Calculated properties

## InY2Zn in P4/mmm, ε = +2.4% along [001], all other strain components zero
r²SCAN results
electronic DOS in a window of about ±0.2 eV centered on the Fermi energy: 0.652 states/eV per atom
avg. Fermi velocity v_F: 3.771 10⁵ m/s
total energy per atom referenced to zero strain: 3.894 meV per atom
stress along the uniaxial loading direction (positive for tension): 2.041 GPa

## TiCoIrSn in I-4m2
r²SCAN results
remark: doubtful: the average over energy may be far from the value at the Fermi level itself, and can even change the other way
electronic DOS in a window of about ±0.2 eV centered on the Fermi energy: 0.423 states/eV per atom
avg. Fermi velocity v_F: 2.022 10⁵ m/s

## MoNb4V in P-3m1
SG4 results
electronic DOS in a window of about ±0.2 eV centered on the Fermi energy: 1.304 states/eV per atom

## HfMoTaW in Pm, lattice parameters set to TiTaWMo values
rev-vdW-DF2 results
electronic DOS in a window of about ±0.2 eV centered on the Fermi energy: 0.928 states/eV per atom
avg. Fermi velocity v_F: 4.608 10⁵ m/s

## YZr2N3 in P-3m1
SCAN+rVV10 results
electronic DOS in a window of about ±0.2 eV centered on the Fermi energy: 0.257 states/eV per atom

## GeSb2Se2Te2 in R-3m
r²SCAN results
electronic DOS in a window of about ±0.2 eV centered on the Fermi energy: 0.108 states/eV per atom

## GdIr2Ga2 in I4/mmm, +1% uniaxial strain along [001]
MS-B86bl results
electronic DOS in a window of about ±0.2 eV centered on the Fermi energy: 0.489 states/eV per atom
spin polarization near the Fermi level: -9.66 %
max. atomic spin moment m_s: 6.891 μB
total energy per atom referenced to zero strain: 0.701 meV per atom
stress along the uniaxial loading direction (positive for tension): 0.956 GPa

## EuGe2-type barium disilicide
PBEsol+D3 results
electronic DOS in a window of about ±0.2 eV centered on the Fermi energy: 0.363 states/eV per atom
avg. Fermi velocity v_F: 6.021 10⁵ m/s

## Co2Mo3Ni in P-6m2, lattice parameters set to Mo3Ru2Ni values
r²SCAN results
electronic DOS in a window of about ±0.2 eV centered on the Fermi energy: 1.060 states/eV per atom
spin polarization near the Fermi level: -10.70 %
max. atomic spin moment m_s: 1.527 μB

## Pd2PtV in P4/mmm
LDA results
electronic DOS in a window of about ±0.2 eV centered on the Fermi energy: 1.072 states/eV per atom
avg. Fermi velocity v_F: 2.330 10⁵ m/s
spin polarization near the Fermi level: 84.32 %
max. atomic spin moment m_s: 1.150 μB

## O5RuW in Amm2
HISS+SOC results
electronic DOS in a window of about ±0.2 eV centered on the Fermi energy: 0.167 states/eV per atom

## PbSi6C in P3m1
LDA results
electronic DOS in a window of about ±0.2 eV centered on the Fermi energy: 0.235 states/eV per atom

## FeB-type hafnium monosilicide in Pnma, strained +3.38% in shear between [010] and [100]
HSE results
electronic DOS in a window of about ±0.2 eV centered on the Fermi energy: 0.173 states/eV per atom
total energy per atom referenced to zero strain: 9.558 meV per atom
shear component of the stress tensor: 5.323 GPa

## ZrMo2SiC4 in P3m1, +0.5% biaxial strain in the (10-10) plane
GGA-PBEsol results
electronic DOS in a window of about ±0.2 eV centered on the Fermi energy: 0.336 states/eV per atom
total energy per atom referenced to zero strain: 0.501 meV per atom
average of the two in-plane principal stresses (tension taken as positive): 1.379 GPa

## PRuSr in P4/nmm, ε_biax = -0.8% in the (001) plane
HSE results
electronic DOS in a window of about ±0.2 eV centered on the Fermi energy: 0.430 states/eV per atom
total energy per atom referenced to zero strain: 2.042 meV per atom
average of the two in-plane principal stresses (tension taken as positive): -1.645 GPa

## Hf2N3V in Immm
BEEF-vdW results
electronic DOS in a window of about ±0.2 eV centered on the Fermi energy: 0.392 states/eV per atom
spin polarization near the Fermi level: 22.13 %
max. atomic spin moment m_s: 1.719 μB